First-principles data

We ran HSE06 on Sb_Sn in SnF4 (I4/mmm, no. 139) and found that its (0/+) donor level above the valence band is 4.61 eV, its (0/+) donor level below the conduction band is 1.06 eV, its (-/0) acceptor level above the valence band is 4.91 eV and its (-/0) acceptor level below the conduction band is 0.77 eV.
When S vacancy in Ag2ZnSnS4 (I-4) is calculated with DD-RSH-CAM (remark: further charges may be stable), the (0/2+) transition level above the valence band is 0.66 eV and the (0/2+) transition level below the conduction band is 1.47 eV.
We ran r2SCAN with HSE06 band edges on Ge_B in H-LaBO3 (P21/m, no. 11) and found that its (-/+) transition level above the valence band is 2.74 eV and its (-/+) transition level below the conduction band is 3.52 eV.
We ran r2SCAN with HSE06 band edges on Zn vacancy in Zn3BeSe4 (I-42m) (site 2a at 0 0 0) and found that its (2-/-) double acceptor level above the valence band is 1.11 eV and its (2-/-) double acceptor level below the conduction band is 1.87 eV.
We ran DD-RSH-CAM on Se vacancy in Sb4Se3S3 (P21/m) (site 2e at 0.82 0.25 0.71) (remark: further charges may be stable) and found that its (0/2+) transition level above the valence band is 1.09 eV and its (0/2+) transition level below the conduction band is 0.43 eV.
When O on As's site in Cd2Si2AsP3 (C2) is calculated with r2SCAN with HSE06 band edges (remark: further charges may be stable), the (-/+) transition level above the valence band is 1.56 eV and the (-/+) transition level below the conduction band is 0.35 eV.
When V_Ca in CaMgSi2O6 diopside is calculated with r2SCAN with HSE06 band edges, the (2-/-) double acceptor level above the valence band is 2.52 eV and the (2-/-) double acceptor level below the conduction band is 4.49 eV.
We ran r2SCAN with HSE06 band edges on S_i in Zn3Se2S (Cc, no. 9) (remark: further charges may be stable) and found that its (2-/0) transition level above the valence band is 2.67 eV and its (2-/0) transition level below the conduction band is 0.00 eV.
When the Cl_O-Ta_Zr complex in baddeleyite (ZrO2) is calculated with HSE06, the (2-/0) transition level above the valence band is 5.02 eV and the (2-/0) transition level below the conduction band is 0.19 eV.
We ran r2SCAN on B_Ga in wurtzite GaN and found that its (0/+) donor level above the valence band is -0.42 eV.
When H_i in AgCd2InSe4 (I-42m, no. 121) is calculated with r2SCAN+rVV10 with HSE06 band edges, the (0/+) donor level above the valence band is 1.18 eV and the (0/+) donor level below the conduction band is 0.01 eV.
We ran DD-RSH-CAM on Zr_Hf in ordered Hf0.25Zr0.75O2 (P1, no. 1) and found that its (0/2+) transition level above the valence band is 1.38 eV and its (0/2+) transition level below the conduction band is 5.17 eV.
We ran HSE06 on V_Al in ordered Al2CSe0.5S0.5 (I-4, no. 82) and found that its (2+/3+) triple donor level above the valence band is 0.29 eV, its (2+/3+) triple donor level below the conduction band is 2.00 eV, its (+/2+) double donor level above the valence band is 0.77 eV, its (+/2+) double donor level below the conduction band is 1.52 eV, its (-/+) transition level above the valence band is 1.23 eV and its (-/+) transition level below the conduction band is 1.05 eV.
We ran r2SCAN with HSE06 band edges on F on O's site in Ag2GaAlO4 (P-3m1) (site 2d at 1/3 2/3 0.08) and found that its (0/+) donor level above the valence band is 2.37 eV and its (0/+) donor level below the conduction band is 0.06 eV.
We ran HSE06 on interstitial H in AlF3 (P4/nmm) and found that its (-/+) transition level above the valence band is 6.88 eV and its (-/+) transition level below the conduction band is 3.15 eV.
We ran HSE06 on Sr_i in Ba2SrO3 (Immm, no. 71) (remark: further charges may be stable) and found that its (+/2+) double donor level above the valence band is 3.53 eV, its (+/2+) double donor level below the conduction band is 0.02 eV, its (0/+) donor level above the valence band is 3.54 eV and its (0/+) donor level below the conduction band is 0.00 eV.